DFT results

Q: What does hybrid DFT (HSE06) give for LaFe intermetallic [R3̄m]?
A: The calculated E_gap is 0.0 eV.

Q: What does hybrid DFT (HSE06) give for a (110)-oriented slab of ScPtAgIn intermetallic (approx. thickness 12 Å, Au instead of the outermost Ag)?
A: The calculated E_gap is 0.0 eV.

Q: What does hybrid DFT (HSE06) give for the (101̄0) surface plane of Zn₂Al₇ intermetallic [P3̄1m] (slab thickness = 16.9 Å)?
A: The calculated E_gap is 0.0 eV.

Q: What does HSEsol give for a (100)-oriented slab of ytterbium ruthenium silicide (YbRu₂Si₂) (approx. thickness 8 Å, Au instead of the outermost Ru)?
A: The calculated E_gap is 0.0 eV.

Q: What does hybrid DFT (HSE06) give for the (010) surface of YZrSe3 [P21/m] (5.7 Å film)?
A: The calculated E_gap is 0.0 eV.

Task: estimate the LDA (VWN) result for Pt₂Au intermetallic [I4/mmm].
Answer: calculated E_gap 0.0 eV

Q: What does r2SCAN+SOC give for the Ti₃TaC₂N₂(112̄0) surface [R3̄m] (slab thickness = 6.1 Å)?
A: The calculated E_gap is 0.0 eV.

Task: estimate the hybrid DFT (HSE06) result for the (110) surface plane of titanium aluminum antimonide (Ti₄AlSb) [C2/m] (slab thickness = 6.8 Å).
Answer: calculated E_gap 0.0 eV

Task: estimate the B1WC result for yttrium lutetium bismuth oxide (YLuBi₂O₈) [C2].
Answer: calculated E_gap 2.2 eV

In experiments on bulk TiRuP (C22 (Fe2P type), P-62m), the band gap is 0 eV (a metal, no gap).
Q: What does hybrid DFT (HSE06) give for the (101̄0) surface plane of titanium ruthenium phosphide (TiRuP) [P6̄2m] (slab thickness = 10.7 Å)?
A: The calculated E_gap is 0.0 eV.

Task: estimate the hybrid DFT (HSE06) result for the Sr₆N₂OF₃(010) surface [C2/m] (slab thickness = 5.6 Å).
Answer: calculated E_gap 0.0 eV

Q: What does DFT (r2SCAN) give for the Nb₄AlC₂As(112̄0) surface [P6̄m2] (slab thickness = 4.8 Å)?
A: The calculated E_gap is 0.0 eV.

Task: estimate the hybrid DFT (HSE06) result for the (101) surface plane of TaV₂W₃ intermetallic [P4/mmm] (slab thickness = 11.8 Å).
Answer: calculated E_gap 0.0 eV

Q: What does DFT (r2SCAN) give for SrSO₃ [P2₁/m]?
A: The calculated E_gap is 5.0 eV.

Task: estimate the DFT (PBEsol) result for the (11-20) surface of MgCdSSe [P3m1] (6.3 Å film).
Answer: calculated E_gap 2.4 eV

Q: What does HSEsol give for In₂GeSTe₂ [I4mm]?
A: The calculated E_gap is 0.0 eV.

Q: What does DFT (LDA) give for the (112̄0) surface plane of rubidium yttrium scandium sulfide (Rb₂YScS₄) [P3̄m1] (slab thickness = 3.9 Å)?
A: The calculated E_gap is 2.6 eV.

Q: What does DFT (PBEsol) give for the LaNbPO(100) surface [P4/nmm] (slab thickness = 10.0 Å)?
A: The calculated E_gap is 0.0 eV.

Q: What does r2SCAN+D3(BJ) give for Al2Ga6TeS5Se2 [Cm]?
A: The calculated E_gap is 1.4 eV.

Task: estimate the HISS result for the NaHgPS₄(100) surface [I4̄] (slab thickness = 9.5 Å) (remark: doubtful: the cells may differ in a second way, such as a distortion that only some of them made, so their differences needn't come from the stated change).
Answer: calculated E_gap 4.0 eV

Task: estimate the PBEsol+DMFT result for the (110) surface of RuRh2Co [P4/mmm] (7.5 Å film).
Answer: calculated E_gap 0.0 eV

Task: estimate the hybrid DFT (HSE06) result for the (100) surface plane of Ti₅Cu intermetallic [Cmmm] (slab thickness = 8.0 Å).
Answer: calculated E_gap 0.0 eV

Q: What does hybrid DFT (HSE06) give for the TiMo₂SiC₄(112̄0) surface [P3m1] (slab thickness = 6.6 Å)?
A: The calculated E_gap is 0.3 eV.

Task: estimate the DFT (r2SCAN) result for a (001)-oriented slab of SrMg₂Ag intermetallic (approx. thickness 13 Å, Li instead of the outermost Mg).
Answer: calculated E_gap 0.0 eV